First-principles data

HSE predicts that Lu6PS4 [Cmcm] has a formation energy of -1.74 eV/atom.

GGA-PBEsol predicts that Au2Hg2Pt4Zr [Imm2, No. 44] has a formation energy of -0.21 eV/atom.

TM predicts that In2Al5GaTeSe3S4 [Cm] (remark: doubtful: it includes the strain energy of another functional's geometry) has a formation energy of -0.61 eV/atom.

LDA predicts that O2V(R) (remark: doubtful: it includes the strain energy of another functional's geometry) has a formation energy of -2.75 eV/atom. In experiments on VO2 (P42/mnm), the formation enthalpy is -713 kJ/mol (tetragonal).

r²SCAN predicts that Hf2NiSi2 [P4/mbm] has a formation energy of -0.78 eV/atom.

rev-vdW-DF2 gives TlCdSbBr6 [P312] (remark: doubtful: it includes the strain energy of another functional's geometry) a formation energy of -0.95 eV/atom.

HSE predicts that Cd5S3Te2 [Imm2] has a formation energy of -0.68 eV/atom.

r²SCAN+D3(BJ) predicts that Hf2SSe5Ta [Cm, No. 8] has a formation energy of -1.37 eV/atom.